First-principles data

A surface Mg atom (bonded to 5 O, and to F of the adsorbate; 0.1 Å above the adsorbate-free surface's top heavy atom; one of 4 alike) beside intact adsorbed MoF6 on pristine MgO(100) (coverage 0.71 per nm²) was studied in r2SCAN+rVV10 (remark: a bond of the surface opens), where its smallest bonded Mg–O distance equals 2.01 angstrom, its largest bonded Mg–O distance equals 2.28 angstrom and its distance from surface Mg to the bonded F atom of the adsorbate equals 2.04 angstrom.